{"formula": "Co4Pt5Zn", "sg": "No. 123", "xc": "HSE06", "remark": "doubtful: the cell isn't fully relaxed", "bulk modulus B0 [GPa]": 163}